Simulation summary

Compound, Space group, Case, Method, Remark, Specific surface energy [J m-2]
silicon sesquitelluride (Si2Te3), "P-31m, No. 162", (0001) slab, r²SCAN+rVV10, -, 0.16
ZrNi4Ge2, "P42/mnm, No. 136", "(1 0 1) slab, without spin polarization", r2SCAN meta-GGA, -, 2.03
ordered In0.5Al0.5N, "P3m1, No. 156", (01-11) slab, r2SCAN meta-GGA, may be polar, 1.94
TlPaO3, "Pm-3m, No. 221", (1 1 0) slab, r2SCAN meta-GGA, -, 0.95
L12 MnPd3, Pm-3m, (111) surface, r2SCAN meta-GGA, -, 1.50
Ti4Ta2Nb5, "P-1, No. 2", (0 1 2) slab, r2SCAN meta-GGA, -, 2.18
Ca2AuZn5, "Cmcm, No. 63", (1 3 1) slab, r2SCAN meta-GGA, -, 0.94
GdFe2SiC, Cmcm, (001) surface, r2SCAN meta-GGA, -, 2.36
Fe3GaAl2, "Pmmm, No. 47", (1 0 3) slab, r2SCAN meta-GGA, -, 1.93
ZnIn2GeP4, "I-42m, No. 121", (1 0 2) slab, r2SCAN meta-GGA, -, 0.77
DyPt3Si2, "Imma, No. 74", (2 1 1) slab, r2SCAN meta-GGA, -, 1.19
Sr4In2N, I41/amd, (100) surface, r2SCAN meta-GGA, -, 0.62